formula  symmetry  system  theory  result
cubic Ag1 B1 C4 N4  P4̄3m  Ni substitutional on Ag (Ni_Ag), 1 in every 4 substituted  DFT (PBEsol)  total magnetic moment per cell 1 μ_B; largest local magnetic moment (spin contribution) 0.881 μ_B
orthorhombic Cd2 Mg1 S1 Se2  Imm2  Bi substitutional on Se (Bi_Se), 1 in every 10 substituted  DFT (PBEsol)  total magnetic moment per cell 1 μ_B; largest local magnetic moment (spin contribution) 0.248 μ_B
tetragonal Ta8 Ti1  I4/mmm  -  DFT (PBEsol)  density of electronic states g(E) within roughly 0.2 eV on either side of the Fermi level 1.474 states/eV per atom; Voigt–Reuss–Hill shear modulus 60.47 GPa; VRH-averaged elastic modulus E 164.4 GPa; C11 261.2 GPa; C12 164.2 GPa; C13 160.1 GPa
tetragonal Bi2 I1 La1 O4  P4/mmm  -  HSE06 hybrid DFT  calculated largest gap near EF 1.979 eV; calculated gap between the highest occupied and lowest unoccupied levels 1.979 eV